compound & system & functional & remark & relative energy ΔE taking the bulk m-phase (P21/c) and isolated H2O at 0 K as zero [meV per cation] & relative energy of the parent bulk polymorph, referenced to bulk monoclinic P21/c [meV per cation] \\
\hline
unsupported 6-cation-layer HfO2 (010) slab cleaved from the antipolar Pbca phase & indexed in a 10.0 × 5.2 × 5.0 Å basis, double-sided H2O adsorption, 5 per side per 50 Å² cell & r2SCAN+rVV10 & not checked against measurements & -50.4 & 24.0 \\